At the r2SCAN meta-GGA level, an O atom (bonded to 2 In and 1 Zn; 3.61 Å from the defect) at an O vacancy holding two H (charge 0; as two H on metals; the missing O was bonded to 2 In and 1 Ga; nearest metals Ga at 1.8 Å, In at 2.3 Å, Zn at 2.8 Å, In at 2.9 Å and Zn at 3.5 Å) in amorphous InGaZnO4 (cooled at 270 K/ps) (remark: such values missed their lab check; a learned potential made the glass; includes a lasting rearrangement of the glass) shows a ¹⁷O C_Q of 4.24 MHz and an electric field gradient asymmetry parameter of 0.61.